First-principles data

SrPbHf₂S₆ (Amm2)
functional: PBEsol
volume per atom: 23.1 Å³ per atom

BiSbSe₂Te (R3m), -0.75% equibiaxial strain in (0001)
functional: PBE+D3(BJ)
volume per atom: 28.7 Å³ per atom